Simulation summary

According to harmonic transition-state theory on optB88-vdW//rev-vdW-DF2, the H-transfer step from adsorbed CH$_2$CHCHCH$_2$O to the Rh(111) surface, CH$_2$CHCHCH$_2$O* → CH$_2$CHCHCHO* + H* (remark: the same calculation in rev-vdW-DF2 missed its lab check on barriers) has a log₁₀ of the forward rate constant k$_f$ (s⁻¹) at 200 °C of 11.7, a log₁₀ of the forward rate constant k$_f$ (s⁻¹) at 300 °C of 12.0, a log₁₀ of the forward rate constant k$_f$ (s⁻¹) at 400 °C of 12.2 and a 300 °C reverse rate constant per site at unit coverages, log10(k/s⁻¹) of 6.2.
According to harmonic transition-state theory on rev-vdW-DF2, the reaction Al(CH3)* → Al* + CH3* on Al-terminated Al3Ta(110) (remark: this method missed its lab check on barriers) has a log₁₀ of the forward rate constant k$_f$ (s⁻¹) at 200 °C of 6.1, a log₁₀ of the forward rate constant k$_f$ (s⁻¹) at 300 °C of 7.0, a log₁₀ of the forward rate constant k$_f$ (s⁻¹) at 400 °C of 7.7 and a 300 °C reverse rate constant per site at unit coverages, log10(k/s⁻¹) of 6.6.
According to harmonic transition-state theory on optB88-vdW//rev-vdW-DF2, H transfer from EtCp* to the Mo(110) surface to form cyclo[C(CHCH$_3$)CHCHCHCH]* and H* (remark: the same calculation in rev-vdW-DF2 missed its lab check on barriers) has a log₁₀ of the forward rate constant k$_f$ (s⁻¹) at 200 °C of 12.2, a log₁₀ of the forward rate constant k$_f$ (s⁻¹) at 300 °C of 12.3, a log₁₀ of the forward rate constant k$_f$ (s⁻¹) at 400 °C of 12.4 and a 300 °C reverse rate constant per site at unit coverages, log10(k/s⁻¹) of 6.5.
According to harmonic transition-state theory on optB88-vdW//rev-vdW-DF2, SiH$_3$CH$_3$* → CH$_3$* + SiH$_3$* on Si-terminated IrSi(011) (lattice parameters b < a < c) (remark: the same calculation in rev-vdW-DF2 missed its lab check on barriers; it probably has a faster way to split; further bonds break past the saddle) has a log₁₀ of the forward rate constant k$_f$ (s⁻¹) at 200 °C of -4.6, a log₁₀ of the forward rate constant k$_f$ (s⁻¹) at 300 °C of -1.7, a log₁₀ of the forward rate constant k$_f$ (s⁻¹) at 400 °C of 0.4, a 300 °C reverse rate constant per site at unit coverages, log10(k/s⁻¹) of -12.4 and a log₁₀ of the surface reaction probability per collision from the gas phase at 300 °C of -13.6.
According to harmonic transition-state theory on rev-vdW-DF2, the reaction Ir(cod)* → Ir(cyclo[CCH2CH2CHCHCH2CH2CH])* + H* on Ir(211) (cod: 1,5-cyclooctadiene) (remark: this method missed its lab check on barriers) has a log₁₀ of the forward rate constant k$_f$ (s⁻¹) at 200 °C of 12.1, a log₁₀ of the forward rate constant k$_f$ (s⁻¹) at 300 °C of 12.2, a log₁₀ of the forward rate constant k$_f$ (s⁻¹) at 400 °C of 12.2 and a 300 °C reverse rate constant per site at unit coverages, log10(k/s⁻¹) of 6.2.
At the harmonic transition-state theory on RPBE//rev-vdW-DF2 level, the elementary step *NH$_3$ + *F → *NH$_2$ + *HF on the Si-terminated RhSi(011) surface (MnP structure, b < a < c) (remark: the saddle is mainly another motion than the bond's breaking) shows a log10 of the site-normalized forward rate constant in s⁻¹ at unit coverages, 200 °C of -1.0, a log10 of the site-normalized forward rate constant in s⁻¹ at unit coverages, 300 °C of 1.4, a log10 of the site-normalized forward rate constant in s⁻¹ at unit coverages, 400 °C of 3.0 and a 300 °C reverse rate constant per site at unit coverages, log10(k/s⁻¹) of 11.6.
According to harmonic transition-state theory on optB88-vdW//rev-vdW-DF2, cyclo[CCHCHCHCH](ads) + O(ads) → cyclo[CCCHCHCH](ads) + OH(ads) on Ru(10-11) (remark: the same calculation in rev-vdW-DF2 missed its lab check on barriers) has a log10 of the site-normalized forward rate constant in s⁻¹ at unit coverages, 200 °C of -2.2, a log10 of the site-normalized forward rate constant in s⁻¹ at unit coverages, 300 °C of 0.5, a log10 of the site-normalized forward rate constant in s⁻¹ at unit coverages, 400 °C of 2.4 and a 300 °C reverse rate constant per site at unit coverages, log10(k/s⁻¹) of 4.4.
At the harmonic transition-state theory on optB88-vdW//rev-vdW-DF2 level, the loss of one H atom from adsorbed H$_2$O to the Ni/Si-terminated NiSi(111) surface, leaving OH* and H* (remark: the same calculation in rev-vdW-DF2 missed its lab check on barriers) shows a log₁₀ of the forward rate constant k$_f$ (s⁻¹) at 200 °C of 10.8, a log₁₀ of the forward rate constant k$_f$ (s⁻¹) at 300 °C of 11.1, a log₁₀ of the forward rate constant k$_f$ (s⁻¹) at 400 °C of 11.2, a 300 °C reverse rate constant per site at unit coverages, log10(k/s⁻¹) of -2.9 and a log₁₀ of the surface reaction probability per collision from the gas phase at 300 °C of -0.3.
At the harmonic transition-state theory on r²SCAN+rVV10//rev-vdW-DF2 level, the loss of one I atom from adsorbed Ti(NH$_3$)I to the N/Ti-terminated TiN(100) surface, leaving Ti(NH$_3$)* and I* (remark: the same calculation in rev-vdW-DF2 missed its lab check on barriers) shows a log₁₀ of the forward rate constant k$_f$ (s⁻¹) at 200 °C of 0.3, a log₁₀ of the forward rate constant k$_f$ (s⁻¹) at 300 °C of 2.7 and a log₁₀ of the forward rate constant k$_f$ (s⁻¹) at 400 °C of 4.4.
At the harmonic transition-state theory on RPBE//rev-vdW-DF2 level, the loss of one Cl atom from adsorbed SiCl$_3$I to the Co/Si-terminated CoSi(100) surface, leaving SiCl$_2$I* and Cl* (remark: DFT didn't follow the whole path; the reactant is unbound in this method, so this means little) shows a log₁₀ of the forward rate constant k$_f$ (s⁻¹) at 200 °C of 9.7, a log₁₀ of the forward rate constant k$_f$ (s⁻¹) at 300 °C of 10.2 and a log₁₀ of the forward rate constant k$_f$ (s⁻¹) at 400 °C of 10.5.
At the harmonic transition-state theory on optB88-vdW//rev-vdW-DF2 level, the loss of one H atom from adsorbed CH$_3$CH$_2$CH$_2$ to the Al/Co-terminated CoAl(110) surface, leaving CH$_3$CHCH$_2$* and H* (remark: the same calculation in rev-vdW-DF2 missed its lab check on barriers) shows a log₁₀ of the forward rate constant k$_f$ (s⁻¹) at 200 °C of 10.9, a log₁₀ of the forward rate constant k$_f$ (s⁻¹) at 300 °C of 11.1, a log₁₀ of the forward rate constant k$_f$ (s⁻¹) at 400 °C of 11.3 and a 300 °C reverse rate constant per site at unit coverages, log10(k/s⁻¹) of 4.8.
At the harmonic transition-state theory on optB88-vdW//rev-vdW-DF2 level, the reaction Al(iPr-amd)(C2H5)2* → Al(iPr-amd)(C2H5)* + C2H5* on Al-terminated θ-CuAl2(001) (iPr-amd: N,N'-diisopropylacetamidinate) (remark: the same calculation in rev-vdW-DF2 missed its lab check on barriers) shows a log₁₀ of the forward rate constant k$_f$ (s⁻¹) at 200 °C of 4.5, a log₁₀ of the forward rate constant k$_f$ (s⁻¹) at 300 °C of 5.9, a log₁₀ of the forward rate constant k$_f$ (s⁻¹) at 400 °C of 6.9, a 300 °C reverse rate constant per site at unit coverages, log10(k/s⁻¹) of -0.6 and a log₁₀ of the surface reaction probability per collision from the gas phase at 300 °C of -6.2.
According to harmonic transition-state theory on RPBE//rev-vdW-DF2, the reaction SiCl3N(CH3)2* → N(CH3)2* + SiCl3* on Si-terminated C54-TiSi2(111) (remark: only an estimate, as no saddle converged; the reactant is unbound in this method, so this means little) has a log₁₀ of the forward rate constant k$_f$ (s⁻¹) at 200 °C of -5.3, a log₁₀ of the forward rate constant k$_f$ (s⁻¹) at 300 °C of -2.3 and a log₁₀ of the forward rate constant k$_f$ (s⁻¹) at 400 °C of -0.2.
According to harmonic transition-state theory on r²SCAN+rVV10//rev-vdW-DF2, the H-transfer step from adsorbed CH$_2$CH$_2$I to the Ni(111) surface, CH$_2$CH$_2$I* → CH$_2$CHI* + H* (remark: the same calculation in rev-vdW-DF2 missed its lab check on barriers; the path may rise further; only an estimate, as no saddle converged; a reactant or product has no intact minimum; further bonds break past the saddle) has a log₁₀ of the forward rate constant k$_f$ (s⁻¹) at 200 °C of 11.8, a log₁₀ of the forward rate constant k$_f$ (s⁻¹) at 300 °C of 11.9 and a log₁₀ of the forward rate constant k$_f$ (s⁻¹) at 400 °C of 11.9.
According to harmonic transition-state theory on RPBE//rev-vdW-DF2, the decomposition of surface-bound N$_2$H$_4$ to 2 surface-bound NH$_2$ fragments on the W(110) facet has a log₁₀ of the forward rate constant k$_f$ (s⁻¹) at 200 °C of 11.3, a log₁₀ of the forward rate constant k$_f$ (s⁻¹) at 300 °C of 11.7, a log₁₀ of the forward rate constant k$_f$ (s⁻¹) at 400 °C of 12.0, a 300 °C reverse rate constant per site at unit coverages, log10(k/s⁻¹) of -12.4 and a log₁₀ of the surface reaction probability per collision from the gas phase at 300 °C of 0.0.
According to harmonic transition-state theory on RPBE//rev-vdW-DF2, the H-transfer step from adsorbed CH$_3$O to the Pt(111) surface, CH$_3$O* → HCHO* + H* has a log₁₀ of the forward rate constant k$_f$ (s⁻¹) at 200 °C of 13.0, a log₁₀ of the forward rate constant k$_f$ (s⁻¹) at 300 °C of 13.0, a log₁₀ of the forward rate constant k$_f$ (s⁻¹) at 400 °C of 13.0 and a 300 °C reverse rate constant per site at unit coverages, log10(k/s⁻¹) of 9.7.
At the harmonic transition-state theory on optB88-vdW//rev-vdW-DF2 level, the decomposition of surface-bound SiFN(CH$_3$)$_2$ to surface-bound N(CH$_3$)$_2$ and SiF on silicon-terminated Mo$_3$Si(110) (remark: the same calculation in rev-vdW-DF2 missed its lab check on barriers) shows a log₁₀ of the forward rate constant k$_f$ (s⁻¹) at 200 °C of 5.1, a log₁₀ of the forward rate constant k$_f$ (s⁻¹) at 300 °C of 6.6, a log₁₀ of the forward rate constant k$_f$ (s⁻¹) at 400 °C of 7.7 and a 300 °C reverse rate constant per site at unit coverages, log10(k/s⁻¹) of 9.7.
At the harmonic transition-state theory on r²SCAN+rVV10//rev-vdW-DF2 level, the dissociation of Ni(CH$_3$N(CH$_2$)CH$_2$CH$_2$N(CH$_3$)CH$_3$)Cl$_2$* into NiCl$_2$* and CH$_3$N(CH$_2$)CH$_2$CH$_2$N(CH$_3$)CH$_3$* on Al/Ni-terminated NiAl(110) (remark: the same calculation in rev-vdW-DF2 missed its lab check on barriers; the barrier may be far too high, as the path may not begin at the reactant's lowest pose) shows a log₁₀ of the forward rate constant k$_f$ (s⁻¹) at 200 °C of 5.0, a log₁₀ of the forward rate constant k$_f$ (s⁻¹) at 300 °C of 6.2, a log₁₀ of the forward rate constant k$_f$ (s⁻¹) at 400 °C of 7.1 and a 300 °C reverse rate constant per site at unit coverages, log10(k/s⁻¹) of 5.7.
At the harmonic transition-state theory on RPBE//rev-vdW-DF2 level, the elementary step SiH$_3$Cl* → SiH$_3$* + Cl* on Si-terminated MoSi$_2$(10-11) (hexagonal phase) (remark: the saddle is mainly another motion than the bond's breaking; further bonds break past the saddle; the reactant is unbound in this method, so this means little) shows a log₁₀ of the forward rate constant k$_f$ (s⁻¹) at 200 °C of 8.2, a log₁₀ of the forward rate constant k$_f$ (s⁻¹) at 300 °C of 8.8 and a log₁₀ of the forward rate constant k$_f$ (s⁻¹) at 400 °C of 9.3.
According to harmonic transition-state theory on optB88-vdW//rev-vdW-DF2, the loss of one H atom from adsorbed CHOH to the Co/Si-terminated CoSi$_2$(110) surface, leaving COH* and H* (remark: the same calculation in rev-vdW-DF2 missed its lab check on barriers) has a log₁₀ of the forward rate constant k$_f$ (s⁻¹) at 200 °C of 2.7, a log₁₀ of the forward rate constant k$_f$ (s⁻¹) at 300 °C of 4.5, a log₁₀ of the forward rate constant k$_f$ (s⁻¹) at 400 °C of 5.8 and a 300 °C reverse rate constant per site at unit coverages, log10(k/s⁻¹) of 7.8.
According to harmonic transition-state theory on rev-vdW-DF2, the reaction Mo(C6H6)2* → Mo(cyclo[CCHCHCHCHCH])(C6H6)* + H* on Mo/N-terminated β-Mo2N(001) (remark: this method missed its lab check on barriers) has a log₁₀ of the forward rate constant k$_f$ (s⁻¹) at 200 °C of 11.1, a log₁₀ of the forward rate constant k$_f$ (s⁻¹) at 300 °C of 11.5, a log₁₀ of the forward rate constant k$_f$ (s⁻¹) at 400 °C of 11.8, a 300 °C reverse rate constant per site at unit coverages, log10(k/s⁻¹) of -15.4 and a log₁₀ of the surface reaction probability per collision from the gas phase at 300 °C of 0.0.
According to harmonic transition-state theory on rev-vdW-DF2, the surface reaction CH$_3$CH$_2$CH$_2$CH* → CH$_3$CH$_2$CH$_2$C* + H* on the Al-terminated γ-TiAl(110) surface (remark: this method missed its lab check on barriers) has a log₁₀ of the forward rate constant k$_f$ (s⁻¹) at 200 °C of 10.1, a log₁₀ of the forward rate constant k$_f$ (s⁻¹) at 300 °C of 10.6, a log₁₀ of the forward rate constant k$_f$ (s⁻¹) at 400 °C of 11.1 and a 300 °C reverse rate constant per site at unit coverages, log10(k/s⁻¹) of 5.9.
According to harmonic transition-state theory on RPBE//rev-vdW-DF2, CHNH* → CH* + NH* on Si-terminated PtSi(011) (lattice parameters b < a < c) has a log₁₀ of the forward rate constant k$_f$ (s⁻¹) at 200 °C of -9.5, a log₁₀ of the forward rate constant k$_f$ (s⁻¹) at 300 °C of -5.5 and a log₁₀ of the forward rate constant k$_f$ (s⁻¹) at 400 °C of -2.7.
According to harmonic transition-state theory on optB88-vdW//rev-vdW-DF2, the reaction TiI4* + SiH3* → TiI3* + SiH3I* on Si-terminated TiSi(210) (axes b < c < a) (remark: the same calculation in rev-vdW-DF2 missed its lab check on barriers; close to its periodic image, so may depend on the cell's size) has a log10 of the site-normalized forward rate constant in s⁻¹ at unit coverages, 200 °C of 8.8, a log10 of the site-normalized forward rate constant in s⁻¹ at unit coverages, 300 °C of 9.5, a log10 of the site-normalized forward rate constant in s⁻¹ at unit coverages, 400 °C of 10.0 and a 300 °C reverse rate constant per site at unit coverages, log10(k/s⁻¹) of 8.7.